Calculated properties

crystal; symmetry; system; theory; remark; result
In2Al4N3P3; Cm; Se substituting for P (next to 2 Al and 2 In), 8.33% Se; r²SCAN; -; DOS near EF (about ±0.4 eV) 0.069 states/eV per atom
cubic NiMoTiHf; F-43m; (110) slab, slab thickness = 8.8 Å; mBEEF; -; DOS near EF (about ±0.2 eV) 0.815 states/eV per atom
trigonal Ga2AlIn3As3Sb3; P31m; -; PBEsol; -; average volume per atom 28.5 Å³/atom
cubic Co7Fe; Fm-3m; neutral vacancy on the Fe sublattice, 32-site supercell, μ_Fe at the Fe-rich limit; r²SCAN; -; formation energy E_f 2.04 eV
hexagonal Al3IrNbTa; P6_3mc; -; r²SCAN; -; E_form -0.69 eV per atom
4H-ZnS; P6_3mc; Br incorporated on the S sublattice (site 1 of 2), site fraction 1/16; r²SCAN; -; substitutional energy 2.46 eV
trigonal Pt3TeSSe4; P3m1; -; r²SCAN; -; DOS near EF (about ±0.4 eV) 0.227 states/eV per atom
tetragonal ZnZrHfMg; P4mm; (110) slab, slab thickness = 6.5 Å; BLYP; -; DOS near EF (about ±0.2 eV) 1.067 states/eV per atom
trigonal V2FeAg2RbO8; P-3; neutral Fe interstitial, 42-atom cell, μi = μi(pure element); HSE06; "not the ground state; doubtful: it includes the strain energy of another functional's geometry"; formation energy E_f 1.42 eV
tetragonal CoV7; I4/mmm; -; LDA; -; DOS near EF (about ±0.2 eV) 0.916 states/eV per atom
orthorhombic AlGa3BAs5; Imm2; -; PBEsol+D3(BJ); -; electron band mass 0.10 m_0
CoAgCl3; -; atomically thin sheet; PBEsol; -; EA 5.68 eV
rhombohedral AlZnSrBa; R3m; neutral vacancy on the Sr sublattice, 28-atom cell, μi = μi(pure element); HSE06; doubtful: it includes the strain energy of another functional's geometry; formation energy E_f 1.93 eV
cubic Rh7Mo; Fm-3m; -; BEEF-vdW; -; DOS near EF (about ±0.4 eV) 1.196 states/eV per atom
monoclinic Zn2HgS3; P2_1; Ag incorporated on the Hg sublattice, site fraction 1/4; HSE06; -; "computed largest eigenvalue gap in the neighborhood of the Fermi level 1.724 eV; computed E_LUMO − E_HOMO 0.000 eV"
monoclinic LaBa2SbO6; C2/m; Ge incorporated on the Sb sublattice, site fraction 1/4; r2SCAN+rVV10; -; substitutional energy 2.16 eV
monoclinic VTeI; P2_1/m; atomically thin sheet, 2-layer-thick film; rSCAN; -; maximum spin magnetic moment on a single atom 2.121 Bohr magnetons
V5Cr4Ni; P4/mmm; -; r²SCAN; -; E_form 0.02 eV per atom
triclinic Hg2MgCaAs2; P1; -; HSE06; -; average volume per atom 24.9 Å³/atom
tetragonal Y2Sb; P4/nmm; -; PBEsol; -; average volume per atom 27.2 Å³/atom
tetragonal AlMn3V2; P4/mmm; (101) slab, slab thickness = 8.2 Å; r²SCAN; doubtful; net magnetic moment μ 0.82 μ_B/atom
tetragonal IrCs2ClBr5; I4mm; -; r²SCAN; -; "DOS near EF (about ±0.4 eV) 0.580 states/eV per atom; spin polarisation of the electronic states near the Fermi level -50.96 %; maximum spin magnetic moment on a single atom 0.563 Bohr magnetons"
trigonal MoAl2Sr3O9; P-3m1; -; HSE06; -; "computed largest eigenvalue gap in the neighborhood of the Fermi level 2.634 eV; computed E_LUMO − E_HOMO 2.634 eV"
orthorhombic SnSi13; Imm2; neutral Sn interstitial, 28-site supercell, μ_Si at the Si-rich limit; PET-OMat-S (machine-learned potential); -; formation energy E_f 2.94 eV